Calculated properties

SevenNet-l3i5+D3(BJ) (machine-learned potential) gives GaAlN₂ (Cm, #8) ((001) plane strained biaxially by +1%) a mean atomic volume of 11.1 Å³/atom.
LDA gives bismuth antimonide (BiSb) (Fm-3m, #225) (remark: doubtful) a density of states N(E) averaged over approximately EF ± 0.2 eV of 0.185 states/eV per atom and a mean Fermi velocity ⟨vF⟩ of 6.945 10⁵ m/s.
HSE06 gives NaTaOH₃ (P-1, #2) a theoretical Eg of 0.00 eV.
LDA predicts that SnSi₅ (C2/m, #12) ((100) plane strained biaxially by +3%) has a mean atomic volume of 22.8 Å³/atom.